Calculations on a rearranged form of amorphous InGaZnO4 with OH, after adsorbing 1.7 HCl per nm² (1.16 nm² cell) with r2SCAN+rVV10 (remark: a rebuilt layer, which a real surface needn't reach; from a provisional projection; one patch of a glass that a learned potential made) yield a mean ICOHP of the intact back bonds to Ga, Zn before the modification (surface O bonded to 1 H of the added atoms) of -5.41 eV and a mean ICOHP of the intact back bonds to Ga, Zn after the modification (surface O bonded to 1 H of the added atoms) of -3.79 eV.